1. RbK2H2F (I4/mmm, tetragonal): AFQMC E_coh 2.494 eV/atom
2. BaHOBr (P3m1, trigonal): AFQMC E_coh 4.315 eV/atom
3. AlHI (Immm, orthorhombic): AFQMC E_coh 2.408 eV/atom
4. SO2 (Aea2): AFQMC E_coh 3.904 eV/atom